First-principles data

[PBEsol] HfZr2PtS8 (C2/m): density = 5.278 g/cm³, mean distance to the nearest neighbour = 2.468 Å, lattice constant a = 11.95 Å, lattice constant b = 7.277 Å, lattice constant c = 7.009 Å, β of the conventional cell = 123.0 °
[r2SCAN] HfSiS4 (#141): density = 4.440 g/cm³, mean distance to the nearest neighbour = 2.204 Å, lattice constant a = 8.245 Å, lattice constant c = 7.368 Å, mean distance from the S site to its first shell of neighbours = 2.116 Å
[r2SCAN] CrPdFe4 intermetallic (#216): density = 7.906 g/cm³, mean distance to the nearest neighbour = 2.549 Å, lattice constant a = 6.845 Å, mean distance from Fe to its 6 nearest neighbours = 2.420 Å
[r2SCAN] YLuSbTe (C2/m): density = 7.416 g/cm³, mean distance to the nearest neighbour = 3.020 Å, lattice constant a = 14.38 Å, lattice constant b = 4.329 Å, lattice constant c = 7.500 Å, β of the conventional cell = 100.0 °
[r2SCAN] hafnium platinum silicide (HfPtSi) (#216), -1% uniaxial strain along [001]: density = 12.01 g/cm³, mean distance to the nearest neighbour = 2.623 Å, shortest distance from Si to its first shell of neighbours = 2.623 Å, longest distance from Si to its first shell of neighbours = 2.623 Å, mean transverse strain = 0.360 %
[HSE06] magnesium scandium hafnium oxide (MgSc2HfO6) (#146): density = 5.580 g/cm³, mean distance to the nearest neighbour = 2.048 Å, lattice constant a = 5.309 Å, lattice constant c = 14.22 Å, mean distance from Sc to its 6 nearest neighbours = 2.126 Å
[r2SCAN] Rh2CuAl3 intermetallic (#164): density = 7.347 g/cm³, mean distance to the nearest neighbour = 2.574 Å, lattice constant a = 4.203 Å, lattice constant c = 5.175 Å, mean distance from the Rh site to its 8 nearest neighbours = 2.579 Å
[r2SCAN] TaVNi6 (Cmmm): density = 10.58 g/cm³, mean distance to the nearest neighbour = 2.477 Å, lattice constant a = 5.020 Å, lattice constant b = 7.263 Å, lattice constant c = 5.027 Å, mean distance from Ta to its 12 nearest neighbours = 2.542 Å
[r2SCAN] MgV2Rh3 intermetallic (#123): density = 8.556 g/cm³, mean distance to the nearest neighbour = 2.606 Å, lattice constant a = 2.855 Å, lattice constant c = 10.36 Å, mean distance from the V site to its 8 nearest neighbours = 2.612 Å
[PBEsol] IrPt (Pmma): density = 21.99 g/cm³, mean distance to the nearest neighbour = 2.695 Å, lattice constant a = 4.541 Å, lattice constant b = 2.738 Å, lattice constant c = 4.704 Å, mean distance from the Ir site to its 12 nearest neighbours = 2.742 Å
[PBEsol] cadmium nitride (CdN2) (#191): density = 4.581 g/cm³, mean distance to the nearest neighbour = 1.667 Å, lattice constant a = 2.973 Å, lattice constant c = 6.649 Å, mean distance from the Cd site to its 10 nearest neighbours = 3.114 Å
[r2SCAN] CaSrNI (#160): density = 4.471 g/cm³, mean distance to the nearest neighbour = 2.756 Å, lattice constant a = 3.913 Å, lattice constant c = 22.57 Å, mean distance from the I site to its 6 nearest neighbours = 3.372 Å